Relaxed structures from a DFT study of Si on Ga's site at the P core of the 90° Shockley partial in GaP (F-43m)

They can include metastable forms and reference structures, such as a clean host or a free molecule. Learned potentials proposed many of the starting structures, and made any amorphous part.

The defect in the dipole's cell (Ga287P288Si, charge -1), relaxed in r2SCAN:
576
Lattice="18.8726 -18.9398 0.0166 21.1277 18.9398 -0.0294 0 0 15.4207" pbc="T T T"
P 19.655 -16.175 0.036
Ga 21.854 -15.379 0.028
P 15.077 -13.012 0.024
P 21.755 -13.014 0.016
Ga 17.308 -12.221 0.021
P 10.559 -9.859 0.026
P 17.28 -9.853 0.012
Ga 12.801 -9.051 0.006
Ga 19.509 -9.069 0.007
Ga 8.265 -5.878 0.022
Ga 15.098 -5.898 0.002
Ga 28.36 -5.942 0.002
P 28.45 -3.59 -0.006
P 34.833 -3.633 0
P 8.177 -3.517 0.021
Ga 3.663 -2.76 0.032
Ga 17.489 -2.75 -0.003
P 17.826 -0.401 -0.003
P 36.765 -0.416 -0.004
P 34.092 2.712 0.022
P 20.334 2.766 -0.011
Ga 29.435 3.458 0.044
Ga 16.007 3.614 -0.006
Ga 36.315 3.561 0.011
P 22.684 5.924 -0.008
P 29.437 5.854 0.016
P 16.075 5.958 -0.003
Ga 18.28 6.731 -0.006
Ga 24.929 6.699 -0.006
Ga 31.682 6.684 0.003
P 18.293 9.084 0.001
P 24.957 9.067 -0.002
Ga 13.879 9.823 0.007
Ga 20.507 9.869 -0.003
Ga 27.195 9.86 0.006
P 13.831 12.167 0.034
P 20.464 12.227 0.003
P 27.165 12.231 -0.002
Ga 16.039 12.964 -0.013
Ga 22.681 13.016 0
P 22.575 15.375 0.002
Ga 18.131 16.156 -0.002
P 3.336 -0.403 0.099
Ga 1.103 0.401 0.067
Ga 7.597 0.388 0.056
Ga 30.678 -2.878 0.178
Ga 13.389 0.592 0.231
P 31.278 -0.593 0.68
Ga 11.166 0.585 1.295
P 33.306 -0.586 1.685
P 11.772 -3.427 1.792
P 27.672 -0.46 1.801
Ga 23.404 0.406 1.844
P 10.557 2.831 1.825
P 18.43 -13.013 1.947
P 25.043 -12.985 1.916
Ga 20.645 -12.227 1.941
P 13.91 -9.866 1.94
P 20.612 -9.864 1.933
P 27.217 -9.865 1.911
Ga 16.154 -9.069 1.941
Ga 22.823 -9.071 1.93
Ga 29.435 -9.139 1.917
P 29.428 -6.808 1.905
P 16.197 -6.694 1.94
P 22.854 -6.713 1.922
P 9.452 -6.632 1.944
Ga 18.444 -5.912 1.929
Ga 25.066 -5.932 1.921
Ga 11.711 -5.815 1.879
P 25.161 -3.574 1.901
P 18.566 -3.546 1.932
Ga 33.751 -2.903 1.941
Ga 27.374 -2.815 1.909
Ga 14.121 -2.693 1.905
Ga 20.812 -2.745 1.913
P 21.138 -0.393 1.897
Ga 16.831 0.403 1.949
Ga 37.762 0.407 1.94
P 4.079 2.76 1.938
P 17.042 2.768 1.923
P 23.7 2.758 1.896
Ga 32.843 3.424 1.937
Ga 25.988 3.508 1.897
Ga 6.245 3.606 1.897
Ga 19.257 3.564 1.922
Ga 12.716 3.679 1.892
P 32.795 5.835 1.927
P 19.359 5.926 1.924
P 26.06 5.887 1.912
P 12.762 6.009 1.913
Ga 8.368 6.735 1.873
Ga 14.979 6.725 1.923
Ga 21.583 6.718 1.923
Ga 28.317 6.67 1.948
P 14.98 9.067 1.935
P 21.612 9.08 1.928
P 28.337 9.063 1.933
Ga 17.183 9.86 1.93
Ga 23.842 9.868 1.928
P 17.13 12.212 1.934
P 23.81 12.234 1.931
Ga 19.335 13.008 1.927
Ga 26.041 13.039 1.932
P 19.229 15.364 1.931
Ga 21.424 16.167 1.925
P 21.119 18.529 1.934
P 16.329 -16.171 1.962
Ga 18.544 -15.373 1.96
Ga 13.914 -12.256 1.95
Ga 9.442 -9.029 1.956
Ga 31.626 -6.052 2.015
P 4.829 -3.535 1.965
Ga 7.061 -2.689 1.991
P 14.636 -0.377 1.977
Ga 4.468 0.403 2.007
P 30.487 2.65 2.028
P 31.589 -3.724 2.123
P 6.751 -0.331 2.113
Ga 29.839 0.351 2.264
P 11.318 -0.348 3.523
Ga 26.61 0.364 3.724
Ga 26.109 -9.118 3.841
P 26.111 -6.779 3.841
P 12.817 -6.632 3.838
Ga 28.328 -6.087 3.843
Ga 21.764 -5.916 3.846
P 28.324 -3.774 3.815
P 21.883 -3.556 3.837
Ga 24.105 -2.764 3.824
Ga 10.756 -2.643 3.773
P 24.39 -0.41 3.803
P 36.601 -0.412 3.802
Ga 34.301 0.378 3.81
P 27.079 2.702 3.849
P 13.743 2.777 3.811
P 20.351 2.763 3.843
P 7.288 2.884 3.844
Ga 36.297 3.545 3.848
Ga 15.951 3.554 3.844
Ga 22.597 3.555 3.833
Ga 9.482 3.652 3.771
P 22.7 5.921 3.842
P 9.469 5.992 3.792
Ga 11.671 6.747 3.842
Ga 24.946 6.702 3.843
P 11.662 9.081 3.845
P 24.98 9.08 3.848
P 19.65 -16.179 3.887
Ga 21.854 -15.384 3.882
P 15.068 -13.026 3.875
P 21.744 -13.025 3.869
Ga 17.299 -12.233 3.872
Ga 23.946 -12.236 3.857
P 10.561 -9.867 3.877
P 17.276 -9.866 3.865
P 23.904 -9.882 3.853
Ga 19.503 -9.078 3.86
Ga 12.795 -9.027 3.861
P 19.543 -6.714 3.854
Ga 15.084 -5.871 3.868
Ga 8.339 -5.776 3.88
P 34.813 -3.596 3.904
P 15.179 -3.5 3.873
P 8.361 -3.362 3.884
Ga 3.632 -2.768 3.88
Ga 17.469 -2.736 3.86
P 3.301 -0.409 3.881
P 17.826 -0.387 3.908
Ga 1.067 0.396 3.875
Ga 13.526 0.394 3.885
Ga 20.081 0.406 3.857
P 34.051 2.734 3.852
Ga 29.407 3.473 3.948
P 16.042 5.917 3.853
P 29.427 5.862 3.899
Ga 18.254 6.709 3.851
Ga 31.683 6.674 3.862
P 18.274 9.068 3.859
Ga 13.883 9.81 3.872
Ga 20.49 9.862 3.855
Ga 27.222 9.893 3.858
P 13.857 12.139 3.906
P 20.442 12.221 3.859
P 27.222 12.284 3.853
Ga 16.032 12.989 3.872
Ga 22.661 13.01 3.854
P 22.549 15.369 3.854
Ga 18.108 16.172 3.851
Ga 30.446 -2.918 4.035
Ga 7.739 0.578 4.11
P 29.864 -0.613 4.469
Ga 9.955 0.577 5.17
P 27.826 -0.624 5.474
Ga 27.329 -2.924 5.723
P 10.528 2.825 5.683
Ga 12.725 3.588 5.749
Ga 8.369 6.723 5.733
P 16.296 -16.18 5.812
Ga 18.52 -15.389 5.81
P 18.416 -13.024 5.803
P 25.038 -12.989 5.796
Ga 13.946 -12.219 5.805
Ga 20.634 -12.239 5.796
P 20.6 -9.875 5.79
P 27.214 -9.873 5.766
P 13.927 -9.842 5.786
Ga 16.167 -9.061 5.792
Ga 22.81 -9.084 5.777
Ga 29.426 -9.123 5.789
Ga 9.444 -9.038 5.808
P 29.415 -6.794 5.804
P 16.21 -6.694 5.784
P 22.835 -6.728 5.775
P 9.452 -6.639 5.805
Ga 25.046 -5.962 5.761
Ga 31.62 -6.032 5.838
Ga 18.453 -5.913 5.785
Ga 11.708 -5.819 5.785
P 4.804 -3.56 5.796
P 18.578 -3.552 5.776
P 25.117 -3.612 5.756
P 11.761 -3.426 5.781
Ga 20.822 -2.752 5.77
Ga 33.688 -2.78 5.82
Ga 7.021 -2.703 5.791
Ga 14.081 -2.673 5.822
P 21.152 -0.401 5.776
P 33.376 -0.427 5.773
Ga 4.3 0.392 5.833
Ga 16.68 0.409 5.828
Ga 23.385 0.41 5.754
Ga 37.696 0.392 5.768
P 4.068 2.761 5.795
P 17.024 2.763 5.776
P 23.686 2.762 5.767
Ga 25.961 3.531 5.762
Ga 32.921 3.534 5.818
Ga 6.245 3.603 5.793
Ga 19.252 3.551 5.767
P 12.75 5.947 5.763
P 19.356 5.917 5.774
P 26.052 5.902 5.778
P 32.844 5.908 5.789
Ga 14.962 6.708 5.784
Ga 21.583 6.707 5.77
Ga 28.307 6.688 5.814
P 14.971 9.056 5.804
P 21.61 9.07 5.776
P 28.333 9.074 5.793
Ga 17.174 9.859 5.787
Ga 23.84 9.856 5.775
P 17.123 12.213 5.803
P 23.801 12.22 5.775
Ga 19.325 13.021 5.786
Ga 26.029 13.021 5.774
P 19.217 15.38 5.786
Ga 21.415 16.177 5.78
P 21.103 18.539 5.767
P 31.572 -3.711 5.894
P 6.488 -0.386 5.863
P 14.386 -0.32 5.94
P 30.674 2.724 5.869
Ga 31.161 0.411 6.098
P 9.8 -0.375 7.375
Ga 10.403 -2.669 7.62
P 24.543 -0.411 7.618
Ga 26.878 0.35 7.554
Ga 9.497 3.625 7.625
P 19.64 -16.181 7.737
Ga 21.842 -15.388 7.733
P 15.071 -13.019 7.736
P 21.743 -13.025 7.724
Ga 17.3 -12.227 7.733
Ga 23.936 -12.208 7.711
P 10.562 -9.866 7.739
P 17.277 -9.857 7.725
P 23.902 -9.861 7.707
Ga 12.802 -9.054 7.719
Ga 19.505 -9.072 7.72
Ga 26.112 -9.107 7.688
P 26.115 -6.765 7.693
P 12.842 -6.673 7.693
P 19.551 -6.706 7.719
Ga 28.306 -6.003 7.713
Ga 8.266 -5.88 7.732
Ga 15.1 -5.899 7.713
Ga 21.779 -5.913 7.711
P 28.356 -3.686 7.684
P 34.783 -3.58 7.748
P 8.178 -3.519 7.73
P 15.226 -3.537 7.705
P 21.892 -3.55 7.702
Ga 3.655 -2.758 7.734
Ga 17.493 -2.752 7.706
Ga 24.119 -2.75 7.681
P 17.832 -0.402 7.705
P 36.673 -0.407 7.717
Ga 1.061 0.393 7.742
Ga 20.063 0.407 7.685
P 27.124 2.708 7.662
P 34.068 2.71 7.734
P 7.338 2.774 7.699
P 20.338 2.762 7.698
P 13.816 2.892 7.699
Ga 36.288 3.549 7.723
Ga 16.007 3.615 7.704
Ga 22.583 3.558 7.693
P 22.687 5.92 7.701
P 29.438 5.852 7.736
P 9.464 5.969 7.656
P 16.075 5.958 7.709
Ga 11.67 6.728 7.69
Ga 18.28 6.733 7.702
Ga 24.932 6.695 7.706
Ga 31.687 6.673 7.727
P 11.659 9.075 7.702
P 18.292 9.086 7.709
P 24.959 9.063 7.708
Ga 13.872 9.837 7.731
Ga 20.505 9.874 7.704
Ga 27.196 9.858 7.721
P 20.458 12.232 7.705
P 27.166 12.229 7.709
Ga 16.009 13.013 7.727
Ga 22.676 13.02 7.703
P 22.567 15.379 7.701
Ga 18.089 16.176 7.714
Ga 30.533 -2.885 7.816
P 3.309 -0.403 7.789
Ga 34.395 0.327 7.793
Ga 7.598 0.387 7.765
Ga 29.435 3.453 7.773
P 13.814 12.181 7.774
Ga 13.388 0.593 7.94
P 30.843 -0.66 8.068
Ga 11.166 0.585 9.005
P 11.772 -3.429 9.502
P 10.557 2.832 9.536
P 25.042 -12.985 9.625
P 20.613 -9.865 9.646
P 27.216 -9.869 9.613
Ga 22.825 -9.075 9.638
P 22.867 -6.717 9.647
Ga 18.442 -5.911 9.644
Ga 25.076 -5.928 9.61
Ga 11.71 -5.817 9.589
P 25.143 -3.579 9.623
P 18.567 -3.546 9.645
Ga 27.356 -2.842 9.594
Ga 14.121 -2.695 9.613
Ga 20.813 -2.744 9.626
P 27.657 -0.49 9.581
P 21.138 -0.392 9.609
Ga 23.407 0.401 9.552
Ga 37.769 0.398 9.632
P 4.074 2.761 9.642
P 17.044 2.765 9.63
P 23.702 2.754 9.61
Ga 25.992 3.503 9.612
Ga 6.243 3.605 9.605
Ga 19.258 3.562 9.628
Ga 12.719 3.673 9.604
P 32.8 5.818 9.648
P 19.361 5.924 9.63
P 26.061 5.883 9.626
P 12.767 6.002 9.628
Ga 8.37 6.728 9.581
Ga 14.982 6.727 9.636
Ga 21.584 6.718 9.629
P 14.985 9.07 9.647
P 21.613 9.081 9.632
P 28.338 9.057 9.648
Ga 17.187 9.866 9.636
Ga 23.842 9.871 9.634
P 17.137 12.217 9.636
P 23.81 12.237 9.634
Ga 19.339 13.017 9.633
Ga 26.04 13.042 9.639
P 19.228 15.369 9.628
Ga 21.422 16.17 9.626
P 21.127 18.531 9.63
P 16.323 -16.175 9.669
Ga 18.534 -15.377 9.666
P 18.43 -13.014 9.657
Ga 13.912 -12.261 9.666
Ga 20.645 -12.229 9.651
P 13.911 -9.869 9.652
Ga 16.154 -9.069 9.654
Ga 29.429 -9.141 9.653
Ga 9.443 -9.033 9.668
P 29.396 -6.776 9.693
P 16.196 -6.694 9.653
P 9.451 -6.634 9.655
Ga 31.623 -5.962 9.742
P 4.826 -3.532 9.668
Ga 7.058 -2.687 9.697
Ga 33.731 -2.699 9.683
P 14.636 -0.379 9.684
P 33.304 -0.416 9.714
Ga 4.455 0.403 9.701
Ga 16.831 0.401 9.655
P 30.51 2.615 9.736
Ga 32.865 3.393 9.676
Ga 28.321 6.661 9.667
P 31.575 -3.64 9.779
P 6.742 -0.33 9.816
Ga 29.885 0.302 9.907
P 11.318 -0.349 11.232
Ga 26.577 0.365 11.443
P 12.814 -6.633 11.549
P 28.339 -3.816 11.536
Ga 24.101 -2.762 11.545
Ga 10.754 -2.643 11.482
P 24.368 -0.411 11.529
Ga 34.554 0.364 11.468
P 13.746 2.769 11.521
Ga 22.593 3.557 11.54
Ga 9.482 3.652 11.481
P 9.471 5.993 11.504
Ga 24.943 6.708 11.549
P 19.654 -16.173 11.593
Ga 21.858 -15.378 11.589
P 15.085 -13.015 11.588
P 21.755 -13.014 11.578
Ga 17.31 -12.223 11.583
Ga 23.959 -12.223 11.567
P 10.56 -9.872 11.59
P 17.283 -9.858 11.577
P 23.924 -9.859 11.564
Ga 19.509 -9.073 11.572
Ga 26.142 -9.125 11.551
Ga 12.793 -9.029 11.57
P 19.549 -6.71 11.567
P 26.189 -6.749 11.554
Si 28.337 -6.054 11.555
Ga 15.079 -5.872 11.578
Ga 21.769 -5.911 11.561
Ga 8.337 -5.775 11.588
P 21.881 -3.554 11.556
P 34.839 -3.591 11.572
P 15.176 -3.5 11.584
P 8.358 -3.361 11.591
Ga 3.634 -2.767 11.586
Ga 17.465 -2.735 11.569
P 3.311 -0.406 11.586
P 17.82 -0.387 11.617
P 36.794 -0.405 11.598
Ga 1.083 0.402 11.573
Ga 13.528 0.389 11.594
Ga 20.072 0.408 11.564
P 27.08 2.694 11.565
P 34.101 2.722 11.591
P 20.348 2.765 11.552
P 7.286 2.886 11.554
Ga 15.953 3.55 11.553
Ga 36.312 3.559 11.567
P 29.434 5.833 11.615
P 16.047 5.912 11.56
P 22.697 5.924 11.55
Ga 11.677 6.738 11.554
Ga 18.259 6.704 11.557
Ga 31.686 6.666 11.571
P 11.677 9.077 11.557
P 18.282 9.063 11.559
P 24.978 9.084 11.556
Ga 13.894 9.827 11.578
Ga 20.495 9.861 11.56
Ga 27.221 9.896 11.566
P 13.871 12.164 11.602
P 20.452 12.22 11.561
P 27.219 12.286 11.561
Ga 16.057 13.006 11.571
Ga 22.667 13.012 11.56
P 22.553 15.37 11.557
Ga 18.141 16.177 11.567
Ga 30.487 -2.917 11.731
Ga 29.426 3.428 11.653
Ga 7.733 0.578 11.815
P 29.913 -0.628 12.245
Ga 9.951 0.576 12.877
P 27.835 -0.625 13.17
P 29.4 -6.751 13.44
P 33.52 -0.438 13.416
P 10.526 2.823 13.392
Ga 8.375 6.722 13.447
P 16.328 -16.172 13.531
Ga 18.542 -15.376 13.526
P 18.432 -13.012 13.514
P 25.042 -12.982 13.508
Ga 13.95 -12.218 13.51
Ga 20.648 -12.228 13.508
P 20.614 -9.864 13.5
P 27.221 -9.867 13.486
P 13.927 -9.841 13.497
Ga 16.167 -9.059 13.501
Ga 22.826 -9.075 13.492
Ga 29.427 -9.122 13.479
Ga 9.441 -9.035 13.514
P 16.207 -6.693 13.493
P 22.867 -6.718 13.478
P 9.449 -6.637 13.514
Ga 31.65 -6.002 13.527
Ga 18.449 -5.911 13.493
Ga 25.079 -5.941 13.498
Ga 11.706 -5.819 13.494
P 4.803 -3.557 13.506
P 18.572 -3.55 13.487
P 25.138 -3.598 13.475
P 11.758 -3.426 13.491
Ga 27.352 -2.916 13.46
Ga 33.765 -2.797 13.493
Ga 7.02 -2.701 13.502
Ga 14.078 -2.674 13.533
Ga 20.814 -2.748 13.483
P 21.131 -0.397 13.488
Ga 4.3 0.395 13.546
Ga 16.677 0.409 13.539
Ga 23.355 0.42 13.464
Ga 37.843 0.412 13.503
P 4.068 2.765 13.506
P 17.023 2.762 13.486
P 23.68 2.768 13.476
Ga 25.953 3.543 13.461
Ga 32.951 3.531 13.513
Ga 6.246 3.607 13.503
Ga 12.727 3.578 13.457
Ga 19.251 3.552 13.477
P 12.757 5.936 13.468
P 19.356 5.918 13.484
P 26.047 5.911 13.484
P 32.847 5.905 13.502
Ga 14.966 6.703 13.488
Ga 21.582 6.709 13.479
Ga 28.307 6.685 13.513
P 14.98 9.053 13.503
P 21.61 9.072 13.486
P 28.332 9.073 13.499
Ga 17.188 9.845 13.488
Ga 23.839 9.858 13.485
P 17.15 12.195 13.489
P 23.802 12.223 13.486
Ga 19.35 13.009 13.495
Ga 26.029 13.024 13.484
P 19.247 15.365 13.494
Ga 21.442 16.174 13.495
P 21.203 18.542 13.508
P 31.621 -3.675 13.61
P 6.488 -0.385 13.574
P 30.707 2.676 13.596
P 14.384 -0.321 13.651
Ga 31.346 0.373 13.837
P 9.799 -0.374 15.085
Ga 26.832 0.373 15.231
Ga 10.402 -2.668 15.331
P 24.521 -0.405 15.317
Ga 34.546 0.361 15.335
Ga 9.497 3.624 15.335
Ga 23.948 -12.193 15.425
P 23.922 -9.841 15.421
Ga 26.135 -9.077 15.414
P 12.841 -6.672 15.403
P 19.553 -6.703 15.42
P 26.158 -6.722 15.417
Ga 21.782 -5.911 15.412
P 15.223 -3.536 15.417
P 21.892 -3.547 15.408
Ga 24.118 -2.747 15.399
Ga 20.053 0.411 15.401
P 27.117 2.72 15.356
P 7.337 2.775 15.41
P 13.816 2.891 15.41
Ga 22.578 3.564 15.403
P 9.465 5.968 15.369
Ga 11.671 6.724 15.385
P 11.663 9.072 15.388
